formula; system; functional; remark; Ti 2p3/2 CEBE (zero at EF, scale calibrated to one measured line) [eV]; EB(Ti 2p) − mean EB(Ti 2p, defect-free electrode interior) [eV]
TiN(001)/a-SiO2/TiN(001) stack with 1.7 extra O atoms per nm²; "Ti atom (bonded to 6 N at 1.98 to 2.37 Å; bonded to the added N; in the electrode's outer plane) at N on O's site (1.9 Å into the amorphous SiO2 from the electrode's outer plane) in a stack"; r²SCAN ΔSCF; "atoms' shifts narrowly missed their lab check; one small model of the interface"; 455.35; 0.25